DFT results

## a 5-layer stack of WS2 in AbA BcB CbC BaB AbA stacking, sites lettered from the bottom, anions in capitals
HSE06 on r2SCAN+rVV10 geometries results
remark: not checked against measurements
valence band edge E$_v$ at the zone centre relative to the vacuum above the top surface: -5.562 eV
VBM weight on layer 1 from the bottom: 3 %
VBM weight on layer 2 from the bottom: 18 %
VBM weight on layer 3 from the bottom: 35 %
VBM weight on layer 4 from the bottom: 35 %
VBM weight on layer 5 from the bottom: 9 %

## SnS-type GeS monolayer, relaxed from a polar start
HSE06 on r2SCAN+rVV10 geometries results
remark: not checked against measurements
valence band edge E$_v$ at the zone centre relative to the vacuum above the top surface: -5.551 eV
conduction band minimum at 0.78 of the way along Γ–Y relative to the top vacuum level: -3.148 eV